Computed values

α-cristobalite SiO2(101) with 4.9 single silanols per nm², band of the umbrella of CH3 bonded to O (mixed with the antisymmetric deformation of CH3 bonded to O; 3 modes per cell) at the reacting site after the step O-H* + Si(nPr)(OMe)3 → O-Si(nPr)(OMe)2* + MeOH, 1.6 nm² cell; r2SCAN+rVV10 (remark: not checked against measurements; the product may have lower forms); infrared intensity per cell for polarization perpendicular to the surface: 1.0 km/mol
H–Si(100)(2×1) with one Si–H bond per dimer atom, band of the skeletal bend at N bonded to two C and Hf (mixed with the skeletal bend at Hf bonded to three N and Si; Hf-N stretch of N bonded to two C and Hf; the lower in wavenumber of 2 such; one mode per cell) at the reacting site after the step Si-H* + Hf(NEtMe)4 → Si-Hf(NEtMe)3* + HNEtMe, 1.2 nm² cell; PBEsol (remark: not checked against measurements; the product may have lower forms); infrared intensity per cell for polarization perpendicular to the surface: 1.3 km/mol